bare W(110) versus amorphous Si3N4 with 4.3 NH2 and 4.3 NH per nm², initial uptake of methoxo(methyl)bis(methylcyclopentadienyl)hafnium after the inhibitor (dimethylamino)trimethylsilane (100 Pa; a layer with a one-molecule gap in each cell wherever it stays), precursor at 10 Pa
functional: transition-state theory on rev-vdW-DF2//r²SCAN+rVV10 (no better than guessing on published processes)
remark: this method missed its lab check on sticking probabilities; first steps on ideal surfaces, not a film's selectivity; one patch of a glass that a learned potential made; the slab has a lower form; this approach missed its lab check on selectivity; uptake on W(110) is rough
log10 of the relative uptake rate on W(110) versus Si3N4 at 150 °C: 10.1